rev-vdW-DF2 gives SiH3SiH2SiH2 adsorbed on Si-terminated C54-TiSi2(111) precovered with 3.7 N(CH3)2 per nm² (1.36 nm² cell) (remark: the layer rearranges into a higher form than its reference, and a lower one may exist; an adsorbed state may be short-lived) a d_min(Si–Ti), adsorbate Si to surface Ti of 2.69 Å, a shortest Si-Si bond length at the adsorbate/surface interface of 2.75 Å, a maximum Si-H bond length within the adsorbate of 1.52 Å and a r_max(Si–Si), adsorbate-internal bonds of 2.38 Å.